Simulation summary

ScRhPtIn, (100)-oriented slab, approx. thickness 11 Å, Sn instead of the outermost In; HSE06; work function: 4.0 eV
orthorhombic Au8Ag3In2 [Cmmm], (110) facet, t_film = 14.0 Å; SevenNet-0 (machine-learned potential); surface energy: 0.6 J/m²
monoclinic Y5Fe2 [C2/c]; r²SCAN; volume: 25 Å³ per atom
tetragonal ScZr3Pd12 [P4/mmm], neutral Zr vacancy defect (site 2 of 2), relative to the pure elements, supercell of 32 atoms; GGA-PBEsol; formation energy: 5.2 eV